Computed values

At the PBEsol level, Zr3PbO8 [P-43m, #215] (remark: without LO-TO splitting) shows a highest-frequency Γ mode without LO–TO splitting of 654 cm^-1.